LiTlZnSe2 [C2/m, no. 12]; r²SCAN + spin-orbit coupling; spin-splitting energy ΔE (VB): 0.00 meV; spin-splitting parameter α of the valence band: 0.00 eV Å; spin splitting of the conduction band: 0.00 meV; spin-splitting strength α in the conduction band: 0.00 eV Å
K3Ag(SO4)2 [P-3m1]; r²SCAN + spin-orbit coupling; spin-splitting energy ΔE (VB): 0.00 meV; spin-splitting parameter α of the valence band: 0.00 eV Å; spin splitting of the conduction band: 0.00 meV; spin-splitting strength α in the conduction band: 0.00 eV Å
Li5NI2 [Immm, no. 71]; r²SCAN + spin-orbit coupling; spin-splitting energy ΔE (VB): 0.00 meV; spin-splitting parameter α of the valence band: 0.00 eV Å; spin splitting of the conduction band: 0.00 meV; spin-splitting strength α in the conduction band: 0.00 eV Å
Na6MgH8 [Fm-3m]; r²SCAN + spin-orbit coupling; spin-splitting energy ΔE (VB): 0.00 meV; spin-splitting parameter α of the valence band: 0.00 eV Å; spin splitting of the conduction band: 0.00 meV; spin-splitting strength α in the conduction band: 0.00 eV Å
C12H4B2Br2Cl4 [C2/c, no. 15]; r²SCAN + spin-orbit coupling; spin-splitting energy ΔE (VB): 0.00 meV; spin-splitting parameter α of the valence band: 0.00 eV Å; spin splitting of the conduction band: 0.00 meV; spin-splitting strength α in the conduction band: 0.00 eV Å
BaGeSe3 [Cmce]; r²SCAN + spin-orbit coupling; spin-splitting energy ΔE (VB): 0.00 meV; spin-splitting parameter α of the valence band: 0.00 eV Å; spin splitting of the conduction band: 0.00 meV; spin-splitting strength α in the conduction band: 0.00 eV Å
BaLa2Se4 [Pnma, no. 62]; r²SCAN + spin-orbit coupling; spin-splitting energy ΔE (VB): 0.00 meV; spin-splitting parameter α of the valence band: 0.00 eV Å; spin splitting of the conduction band: 0.00 meV; spin-splitting strength α in the conduction band: 0.00 eV Å
C4H8ClN3O [P21/c, no. 14]; r²SCAN + spin-orbit coupling; spin-splitting energy ΔE (VB): 0.00 meV; spin-splitting parameter α of the valence band: 0.00 eV Å; spin splitting of the conduction band: 0.00 meV; spin-splitting strength α in the conduction band: 0.00 eV Å
BaNbF7 [P21/m, no. 11]; r²SCAN + spin-orbit coupling; spin-splitting energy ΔE (VB): 0.00 meV; spin-splitting parameter α of the valence band: 0.00 eV Å; spin splitting of the conduction band: 0.00 meV; spin-splitting strength α in the conduction band: 0.00 eV Å
Mg2(BO3)F [R-3c, no. 167]; r²SCAN + spin-orbit coupling; spin-splitting energy ΔE (VB): 0.00 meV; spin-splitting parameter α of the valence band: 0.00 eV Å; spin splitting of the conduction band: 0.00 meV; spin-splitting strength α in the conduction band: 0.00 eV Å
RaTlBi [P3m1, no. 156]; r²SCAN + spin-orbit coupling; spin-splitting energy ΔE (VB): 450 meV; spin splitting of the conduction band: 490 meV
C18H24N2O4Pd [P-1, no. 2]; r²SCAN + spin-orbit coupling; spin-splitting energy ΔE (VB): 0.00 meV; spin-splitting parameter α of the valence band: 0.00 eV Å; spin splitting of the conduction band: 0.00 meV; spin-splitting strength α in the conduction band: 0.00 eV Å